Calculated properties

A surface Ru atom (bonded to 6 Al and 4 Ru, and to C of the adsorbate; 0.1 Å above the adsorbate-free surface's top heavy atom; one of 2 alike) beside intact adsorbed CoCp(CO)2 on clean (110)-oriented RuAl surface (coverage 1.00 × 10¹⁴ cm⁻²) was studied in r²SCAN ΔSCF on r²SCAN+rVV10 geometries (remark: its lab check passed, but had no case like this), where its EB(Ru 3d5/2) − EB(substrate Ru 3d5/2) equals 0.45 eV, its initial-state term of ΔEB(Ru 3d5/2) relative to the substrate line equals 0.41 eV and its core-hole screening contribution to the Ru 3d5/2 BE shift relative to the substrate signal equals 0.04 eV.